HSE06 run on Cu24SbP7Se16S16 (Cm), carriers: electrons finished: HSE06 electron effective mass along the lightest direction without SOC = 0.77 m0, largest principal electron effective mass (HSE06, no spin-orbit coupling) = 3.67 m0, assured conduction-band density of states effective mass at the HSE06 level without spin–orbit interaction = 0.81 m0, Fermi-surface complexity factor for electrons from the HSE06 hybrid functional neglecting spin-orbit interaction = 0.60, assured HSE06 conduction-band complexity factor without SOC = 0.60, min[E_CB2(k) − E_CB1(k)] near the CBM (HSE06, SOC neglected) = 0.32 eV
HSE06 run on Ba8Ti3Nb4O24 (No. 164), carriers: electrons finished: HSE06 electron effective mass along the lightest direction without SOC = 1.06 m0, assured conduction-band density of states effective mass at the HSE06 level without spin–orbit interaction = 1.61 m0, Fermi-surface complexity factor for electrons from the HSE06 hybrid functional neglecting spin-orbit interaction = 1.0, assured HSE06 conduction-band complexity factor without SOC = 1.0, min[E_CB2(k) − E_CB1(k)] near the CBM (HSE06, SOC neglected) = 0.03 eV, smallest direct gap between the first and second conduction bands near the band edge (HSE06, no spin-orbit coupling, up to 5 eV) = 0.03 eV